| formula | symmetry | case | method | remark | net spin on the atom (in its Voronoi cell) [electrons] |
|---|---|---|---|---|---|
| 4H-silicon carbide | - | titanium-on-silicon substitution, 4H polytype, charge -1, spin 1/2, on the quasi-cubic site of Si, about C1 symmetry, nucleus: Si with 4 C at 1.84 to 1.90 Å, 3.18 Å from the atom with the most spin, the higher in isotropic coupling's size of 2 such | PBEsol on HSE06 geometries | not fully relaxed; sensitive to the k-mesh | 0.023 |
| β-silicon nitride | P6_3/m, #176 | gold-on-silicon substitution, charge -2, spin 1/2, about C1 symmetry, nucleus: Si with 4 N at 1.66 to 1.75 Å, 3.17 Å from the atom with the most spin | DD-PBE0 on HSE06 geometries | - | 0.004 |